Simulation summary

## bond-breaking step Si2H6* → SiH3SiH2* + H* on chlorine-precovered rhodium (111), 6.0 Cl nm⁻², 1.01 nm² surface supercell
r²SCAN+rVV10//rev-vdW-DF2 results
remark: the same calculation in rev-vdW-DF2 missed its lab check on clean surfaces' barriers; the saddle has no imaginary mode on a rigid slab; the saddle is mainly another motion than the bond's breaking; the slab's lower magnetic state isn't used
transition-state energy relative to the gas-phase reactant: -0.36 eV

## reaction chd* → cyclo[CH2CHCHCHCHCH]* + H* on Ru(0001) precovered with 1.9 (EtCp) per nm², 1.59 nm² cell, chd: 1,3-cyclohexadiene
rev-vdW-DF2 results
remark: this method missed its lab check on clean surfaces' barriers; any barrier to entering the layer is left out
transition-state energy relative to the gas-phase reactant: -1.88 eV

## splitting of surface-bound HCOOH into surface-bound HCOO and one H adatom on Mo(110) with C6H5C2H5 preadsorbed at an areal density of 1.7 nm⁻², 1.75 nm² cell, PhEt: ethylbenzene
r²SCAN+rVV10//rev-vdW-DF2 results
remark: the same calculation in rev-vdW-DF2 missed its lab check on clean surfaces' barriers; the search may have missed a lower arrangement of the layer; any barrier to entering the layer is left out
transition-state energy relative to the gas-phase reactant: -1.40 eV

## MoSi2(10-11) surface reaction SiCl2I2* → SiCl2I* + I* (hexagonal crystal structure, Si-terminated slab)
RPBE//rev-vdW-DF2 results
remark: the surface itself rearranges
transition-state energy relative to the gas-phase reactant: 1.09 eV

## C2H6_ad → 2 CH3_ad on Ir(211)
RPBE//rev-vdW-DF2 results
transition-state energy relative to the gas-phase reactant: 1.81 eV

## reaction Cu(acac)2* → Cu(CH3C(O)CHC(CH2)O)(acac)* + H* on Al-terminated θ-CuAl2(001) precovered with 3.8 CH3 per nm², 1.83 nm² cell, acac: acetylacetonate
r²SCAN+rVV10//rev-vdW-DF2 results
remark: the same calculation in rev-vdW-DF2 missed its lab check on clean surfaces' barriers; the surface itself rearranges; the search may have missed a lower arrangement of the layer
transition-state energy relative to the gas-phase reactant: -3.88 eV

## chlorine loss from adsorbed SiCl2I2 (SiCl2I2* → SiClI2* + Cl*) on the Si/Ti-terminated C54-TiSi2(131) slab with bulk axes a < b < c
optB88-vdW//rev-vdW-DF2 results
remark: the same calculation in rev-vdW-DF2 missed its lab check; it probably has a faster way to split
transition-state energy relative to the gas-phase reactant: -2.63 eV

## reaction SiCl2* → SiCl* + Cl* on Ni/Si-terminated NiSi(111) precovered with 3.5 Cl per nm², 1.16 nm² surface supercell
optB88-vdW//rev-vdW-DF2 results
remark: the same calculation in rev-vdW-DF2 missed its lab check on clean surfaces' barriers; the saddle has no imaginary mode on a rigid slab; the surface itself rearranges; the layer rearranges into a higher form than its reference, and a lower one may exist; any barrier to entering the layer is left out
transition-state energy relative to the gas-phase reactant: -1.35 eV